DFT results

Na₄H₂ClBr (No. 10), at 6 GPa
functional: DFT-r2SCAN
frequency of the lowest Γ-point optical mode (negative values denote imaginary frequencies): 71.29 1/cm

Cs₂TeO₄ (No. 139)
functional: DFT-PBEsol
remark: doubtful: it relaxed to a cell whose proportions differ from the given one's by over 8%
elastic stiffness coefficient c13: 18.78 GPa
elastic stiffness coefficient c33: 35.59 GPa
elastic stiffness coefficient c44: 15.13 GPa
Poisson's ratio (Hill): 0.215
isotropic aggregate VP: 3.667 km s⁻¹
S-wave velocity of the polycrystalline material: 2.210 km s⁻¹

In₂GaSbAs₂ (No. 44)
functional: DFT-HSE06
remark: doubtful: it includes the strain energy of another functional's geometry
formation energy from the elements: -0.33 eV atom⁻¹

Ca₃As₂P (No. 189), -1.5% uniaxial strain along [0001]
functional: DFT-PBEsol
frequency of the lowest Γ-point optical mode (negative values denote imaginary frequencies): 93.72 1/cm

BeCu₂GeSe₄ (No. 121)
functional: BLYP
V/N: 22.4 Å^3/atom

ScAgSe2 (P-421m)
functional: DFT-PBEsol
remark: doubtful
static dielectric constant κ: 26.5

NaAgYInI₆ (No. 146), -2% biaxial strain in the (0001) plane
functional: PET-MAD-S 1.6 (machine-learned potential)
strain energy: 2.257 meV atom⁻¹
average in-plane stress (tensile positive): -0.461 GPa

cubic Li₃Sb, +2% biaxial strain in the (001) plane
functional: PBE0
theoretical VBM–CBM gap: 1.61 eV
observed: unstrained Li3Sb (β, Fm-3m): band gap 1.25 eV

SrNb₂Si₂C (No. 123)
functional: DFT-HSE06
V/N: 17.8 Å^3/atom

In₂GaAl₂As₅ (No. 44)
functional: PET-MAD-S 1.6+D3(BJ) (machine-learned potential)
formation energy from the elements: -0.46 eV atom⁻¹

Ni₅ZnSe (No. 123)
functional: SevenNet-l3i5 (machine-learned potential)
remark: without LO-TO splitting
highest Γ-point phonon frequency: 251 1/cm

Na₂InRhCl₆ (No. 146)
functional: PBEsol+DMFT
largest paramagnetic-state d-shell local moment at long times: 1.831 Bohr magnetons
largest equal-time local magnetic moment of any d shell: 1.888 Bohr magnetons

Hf2PtSe3STe2 (Cm)
functional: r2SCAN+D3(BJ)
effective mass of electrons: 1.69 m_e

Ca2ReNi2 (C2/m), on the lattice of Ca2MnNi2
functional: PBEsol+DMFT
largest paramagnetic-state d-shell local moment at long times: 0.086 Bohr magnetons
largest equal-time local magnetic moment of any d shell: 0.995 Bohr magnetons
mass enhancement factor: 1.173

TiSi₃C₄ (No. 160)
functional: GFN1-xTB (tight binding)
direction-averaged hole mass mh (harmonic mean): 1.169 m_e
Voigt–Reuss–Hill shear modulus: 92.58 GPa
Young's modulus E in the Hill approximation: 239.0 GPa
elastic stiffness coefficient c11: 365.9 GPa
elastic stiffness coefficient c12: 130.0 GPa

Y₂NiZnSi₂ (No. 25), at 10 GPa
functional: PBEsol+DMFT
largest paramagnetic-state d-shell local moment at long times: 0.027 Bohr magnetons
largest equal-time local magnetic moment of any d shell: 1.000 Bohr magnetons
mass enhancement factor: 1.057

SnSiGe2 (P3m1), +4.5% uniaxial strain along [1-100], other dimensions held
functional: DFT-r2SCAN
mean nearest-neighbor separation: 2.497 Å
shortest Sn–neighbor distance in the first coordination shell: 2.609 Å
longest Sn bond length in the first coordination shell: 2.678 Å

L12 Mn₃Ge (No. 221)
functional: PET-OMat-S (machine-learned potential)
frequency of the lowest Γ-point optical mode (negative values denote imaginary frequencies): 199.9 1/cm

La4TeSe3At4 (Cm)
functional: r2SCAN+D3(BJ)
frequency of the lowest Γ-point optical mode (negative values denote imaginary frequencies): 34.75 1/cm

Al₂Sn₄O₁₁ (No. 2)
functional: SCAN+rVV10
remark: doubtful: it includes the strain energy of another functional's geometry
formation energy from the elements: -2.23 eV atom⁻¹

NbW₄Mo (No. 12)
functional: MACE-MPA-0 (machine-learned potential)
bulk modulus B: 336 GPa

HgGa4Bi4Te (R3m), on the lattice of HgGa4Sb4Te
functional: DFT-PBEsol
remark: without LO-TO splitting
highest Γ-point phonon frequency: 216 1/cm

γ′-Co₃Al
functional: OFR2
net spin moment: 1.00 Bohr magnetons per atom

ZrPt6Si4 (P-6m2)
functional: DFT-HSE06
remark: doubtful: the average over energy may be far from the value at the Fermi level itself, and can even change the other way
DOS within ~0.4 eV of EF: 0.255 states/eV per atom